Calculated properties

MnAuAl (P6_3/mmc, hexagonal) / DFT (r2SCAN) / mean Bader charge on manganese atoms: 0.70 e / mean Bader charge on gold atoms: -2.42 e / mean Bader charge on aluminum atoms: 1.71 e
Pb3Nb4O13 (R3m, rhombohedral) / DFT (r2SCAN) / NN Nb–O separation: 1.89 Å / NN Pb–O separation: 2.18 Å
MgNi(TeO3)2 (C2/c, monoclinic) / r²SCAN+U / hole eff. mass (10° from bc-plane normal): 2.0 m0 / m*h,b: 2.4 m0 / effective mass of holes at 10° to the c-axis: 5.5 m0
AgMgNiCl6 (C2/c, monoclinic) / r²SCAN+U / V/N: 21.5 A^3/atom
BaAg2IrBr8 (P-1, triclinic) / r²SCAN+rVV10 / Ag 4d PDOS at EF (states/eV/Ag atom): 0.68 / Ba 5d PDOS at EF (states/eV/Ba atom): 0.012 / Ir 5d PDOS at EF (states/eV/Ir atom): 1.14 / Br 4p PDOS at EF (states/eV/Br atom): 0.51
TaMnFe2C (P4/mmm, tetragonal) / DFT (r2SCAN) / 450 nm reflectance: 54 % / 550 nm reflectance: 53 % / 633 nm reflectance: 55 % / 650 nm reflectance: 56 %
NbVMoRu (P4mm, tetragonal) / DFT (r2SCAN) / niobium electric field gradient (Vzz): 1.12 ×10²¹ V/m² / quadrupole asymmetry parameter for niobium: 0.00 / Nb NQCC (absolute value): 8.63 MHz / highest zero-field quadrupole resonance frequency of the Nb nuclei: 1.44 MHz / vanadium electric field gradient (Vzz): -0.77 ×10²¹ V/m² / quadrupole asymmetry parameter for vanadium: 0.00
IrClF4 (P2_1, monoclinic) / r²SCAN+rVV10 / [101] hole mass: 1.5 m0 / m*h,b: 1.9 m0
LaIrAs (I41md) / DFT (r2SCAN) / ρλ along the worst axis: 29.1 ×10⁻¹⁶ Ω m²
La3SiN (P4/mbm) / r²SCAN+rVV10 / V/N: 24.9 A^3/atom
Fr2PtS2 (Immm, orthorhombic) / r²SCAN+rVV10 / mean Bader basin volume V_Bader of Fr: 36.7 Å3 / mean Bader basin volume V_Bader of Pt: 23.4 Å3 / mean Bader basin volume V_Bader of S: 25.8 Å3
K3WN3 (Cmcm, orthorhombic) / hybrid DFT (HSE06) / calculated smallest direct band-gap energy Eg,dir: 2.58 eV / calculated Eg^SOC: 2.47 eV / calculated direct band gap with SOC: 2.55 eV
ordered Hg0.5Zn0.5Se (Cm, monoclinic) / r²SCAN+rVV10 / conduction-band effective mass: 0.06 m0
IrPd3In4 (P4/mmm, tetragonal) / DFT (r2SCAN) / width of the hyperbolic region: 0.00 eV / avg. Im ε_inter for λ from 800 to 2500 nm: 19
La3Pt2Si2N3 (I4/mmm, tetragonal) / DFT (r2SCAN) / unscreened Drude plasma energy: 3.39 eV / unscreened plasma energy (minimum over polarisation directions): 2.97 eV / lowest plasmon energy ħω_pl: 12.30 eV / opaque-surface solar absorptance α_sol: 63 % / T_vis of a 10 nm film: 50 % / width of the hyperbolic region: 0.00 eV
CsRb2UF8 (I-4m2, tetragonal) / r²SCAN+U / E_form: -3.45 eV/atom